Calculated properties

Calculations on ZnTlAlSe3Te [P1, triclinic] with HSE yield a computed VBM–CBM gap of 1.41 eV.
With LDA, we obtain for MgLaAgP2 [P3m1, trigonal] a computed VBM–CBM gap of 0.64 eV.
With HSE, we obtain for LaZnGaAl2 [Imm2, orthorhombic] a computed VBM–CBM gap of 0.00 eV.
Calculations on ordered In0.875Al0.125As [F-43m, cubic] with M06-HF yield a computed VBM–CBM gap of 5.14 eV.
Calculations on Ag2CO3 [P2_1/m, monoclinic] (+2.25% [001]/[010] shear strain) with HISS yield a computed VBM–CBM gap of 2.89 eV. Measurements on unstrained Ag2CO3 (monoclinic, P21/m) find a band gap of 2.5 eV.
With DSH, we obtain for Sr2Al2Si2PN5 [P1, triclinic] a computed VBM–CBM gap of 4.32 eV.
Calculations on YInSc2Te2 [P4mm, tetragonal] (under biaxial strain of -0.8% in the (001) plane) with HSE yield a computed VBM–CBM gap of 0.00 eV.
With WC, we obtain for LaCu2Zn2B [P4/mmm, tetragonal] a computed VBM–CBM gap of 0.00 eV.
With HSE, we obtain for Mo3RuCN3 [Pm] a computed VBM–CBM gap of 0.00 eV.
With PBEsol+D3(BJ), we obtain for ordered Cd0.75Hg0.25Se [P-43m, cubic] (remark: doubtful: the gap is so narrow that the bands may be crossed or inverted) a computed VBM–CBM gap of 0.03 eV.
Calculations on cubic spinel Zn2SiO4 with WC yield a computed VBM–CBM gap of 2.49 eV. Experimentally, Zn2SiO4 (willemite, R-3) has a band gap of 5.4 eV.
Calculations on BiSbO3 [Pna21] with HSE yield a computed VBM–CBM gap of 3.41 eV.